We ran r2SCAN+rVV10 on ClF₃ on Si₀.₅Ge₀.₅(100) where every dimer has OH on its Si atom and H on its Ge atom, these alternating sides along the row (coverage 0.82 per nm², intact) (remark: one random arrangement of the alloy; at best metastable, as a reacted form is lower in r2SCAN+rVV10) and found that its shortest Cl-H bond length between adsorbate and surface is 1.61 Å, its shortest O-H···F hydrogen bond length, from surface H to acceptor F is 1.71 Å and its largest Cl-F bond length change upon adsorption is 0.172 Å.